Simulation summary

Within r²SCAN, V_O–H complex near the a-SiO2/a-InGaZnO4 interface, model 2 (0.4 Å from interface 1 on the amorphous SiO2 side) (remark: one site in one model; includes a wider rearrangement of the stack; not checked against measurements) is found to have a binding energy (positive if bound) relative to interstitial H 5.0 Å into the amorphous SiO2 (Fermi level at the CBM of amorphous InGaZnO4) of 0.88 eV.

the surface reaction NH2N_ads → NHN_ads + H_ads on single-crystal Mo(321) was studied in rev-vdW-DF2 (remark: this method missed its lab check), where its activation barrier from the adsorbed reactant equals 1.05 eV.

tetragonal (P42/nmc) Hf0.5Zr0.5O2 with Gd on 6.25% of the cation sites and compensating vacancies on 1.56% of the O sites (clamped to the polar phase's (001) plane at +1% biaxial strain, in its own lowest orientation, one quasi-random Hf15Zr15Gd2O63 cell) was studied in r2SCAN+rVV10 (remark: the tetragonal cell is distorted, and is tetragonal only on average), where its mean Born effective charge of Gd equals 4.02 e, its mean Born effective charge of Hf equals 5.21 e, its mean Born effective charge of Zr equals 5.29 e and its mean Born effective charge of O equals -2.63 e.

The etch step (*Ge)(*GeH)(*Si)SiH + HF(g) + HF(g) → (*Ge)(*GeH)(*Si)SiF + HF(g) + H2(g) (HF replacing H, with a second HF as the proton's relay) on Si0.5Ge0.5(100)-(2×1), with one H on each dimer atom (initial first coordination shell of one Si: H, Si, Ge and Ge at 1.49, 2.36, 2.40 and 2.45 Å respectively, in-plane cell area 1.22 nm²) was studied in r2SCAN+rVV10 (remark: one random arrangement of the alloy), where its Si-F distance at the transition state (a bond that the reaction forms) equals 2.02 Å, its F-H distance at the transition state (a bond that the reaction forms) equals 1.11 Å, its H-H distance at the transition state (a bond that the reaction forms) equals 0.92 Å, its F-H distance at the transition state (a bond that the reaction breaks, shorter of two) equals 1.18 Å, its F-H distance at the transition state (a bond that the reaction breaks, longer of two) equals 1.27 Å and its Si-H distance at the transition state (a bond that the reaction breaks) equals 1.69 Å.